Computed values

formula	case	method	length of the defect's N-N bond [Å]
wurtzite gallium nitride	N self-interstitial paired with Sc replacing Ga (N<sub>i</sub>–Sc<sub>Ga</sub>), Cs-symmetric defect, net charge +2	PBEsol at r²SCAN's lattice	1.191